Fe7 Pd3 in C2/m, ferromagnetic (010) sheets with alternating magnetization; DFT (r2SCAN); volume per atom: 13 Å^3/atom
Ge2 Hf1 Ta2 in P4/mbm, uniaxially strained by -2% along [110]; DFT (PBEsol); volume per atom: 17 Å^3/atom